[DFT (r2SCAN)] bixbyite In2O3 [Ia-3], Pd on In's site, charge +1, on the In site with 6 O at 2.18 Å, atom: In with 6 O at 2.11 to 2.22 Å, 3.8 Å from the defect: ground-state partial charge on indium from Bader analysis = 1.93 e, Δq_Bader(In) relative to the pristine bulk = 0.00 e